| Compound | Case | Method | Remark | Result |
|---|---|---|---|---|
| reaction MoH2Cp2* → MoH2(cyclo[CCHCHCHCH])(Cp)* + H* on Mo(321) precovered with 6.6 CO per nm² | in-plane cell area 1.67 nm² | optB88-vdW//rev-vdW-DF2 | the same calculation in rev-vdW-DF2 missed its lab check on clean surfaces' barriers; an adsorbate's ring lies on the surface, and has nearly left its metal; the barrier may be too low, as DFT didn't follow the whole path; DFT didn't follow the whole path | forward barrier Ea,fwd, referenced to the adsorbed reactant 0.72 eV |
| the reaction HCOOH* → CHOH* + O* on Ru(10-15) precovered with 1.8 (Cp) per nm² | 1.69 nm² cell | optB88-vdW//rev-vdW-DF2 | the same calculation in rev-vdW-DF2 missed its lab check on clean surfaces' barriers | forward barrier Ea,fwd, referenced to the adsorbed reactant 0.78 eV; activation barrier for the back reaction starting from separately adsorbed products 1.65 eV |
| CH₃CH(CH₃)OH* → CH₃CH(CH₃)O* + H* on Rh(111) precovered with 3.0 PF₃/nm² | in-plane cell area 1.01 nm² | rev-vdW-DF2 | this method missed its lab check on clean surfaces' barriers | forward barrier Ea,fwd, referenced to the adsorbed reactant 0.88 eV; transition-state energy relative to that on the clean surface, both referenced to the gas phase -0.08 eV |
| reaction Ir(Me-amd)(CO)2* → Ir(CO)2* + Me-amd* on Ir(111) precovered with 11.2 Al per nm² | 1.61 nm² cell, Me-amd: N,N'-dimethylacetamidinate | RPBE//rev-vdW-DF2 | the surface itself rearranges; an adsorbed state may be short-lived; the search may have missed a lower arrangement of the layer | forward barrier Ea,fwd, referenced to the adsorbed reactant 0.05 eV |